When orthorhombic WAs (Pnma, #62) (+3% biaxial strain in the (001) plane) is calculated with DFT (LDA), the electronic density of states near the Fermi level (within about 0.2 eV) is 0.448 states/eV per atom. We ran DFT (PBEsol) on rhombohedral InGa3N4 (R3m, #160) and found that its harmonic average of the effective mass of holes over crystal directions is 0.309 m0. We ran SevenNet-0 (machine-learned potential) on tetragonal Mg2Cu2BiSb (P-4m2, #115) and found that its E_form is -0.20 eV per atom. We ran DFT (r2SCAN) on HgMn2Zn2STe4 (P1) and found that its density is 5.644 g cm⁻³, its mean nearest-neighbour distance is 2.552 Å, its unit cell dimension a is 7.514 Å, its length of lattice vector b is 7.531 Å, its unit cell dimension c is 11.48 Å and its average distance from the Mn site to its 4 nearest neighbors is 2.658 Å.